First-principles data

formula & space group & theory & remark & top zone-centre optical mode [cm^-1] \\
\hline
monoclinic V2TaN & C2/m & PET-OMat-S (machine-learned potential) & without LO-TO splitting & 683 \\
trigonal NiPtBa6 & P-31c & PET-OMat-S (machine-learned potential) & without LO-TO splitting & 105 \\
RuNbO4 & P-421m & hybrid DFT (HSE06) & without LO-TO splitting & 832 \\
monoclinic CuLa3O6 & P2/m & MACE-MPA-0+D3(BJ) (machine-learned potential) & without LO-TO splitting & 595 \\
Ta4GaAlC2 & P-6m2 & DFT-PBEsol & without LO-TO splitting & 684 \\
monoclinic Pb3SSeTe & P21/m & DFT-PBEsol & without LO-TO splitting & 230 \\
orthorhombic Zn6HfSc5 & Cmmm & PET-OMat-S (machine-learned potential) & without LO-TO splitting & 229 \\
PtNi8 & I4/mmm & PET-OMat-S (machine-learned potential) & without LO-TO splitting & 271 \\